Calculated properties

Task: estimate the DFT (r2SCAN) result for AgAu2Cu2 in C2/m.
Answer: avg. distance from Au to its 12 NNs 2.793 Å and avg. distance from Ag to its 12 NNs 2.802 Å

Task: estimate the DFT (r2SCAN) result for InAu<sub>6</sub> in C2/m.
Answer: avg. distance from Au to its 12 NNs 2.943 Å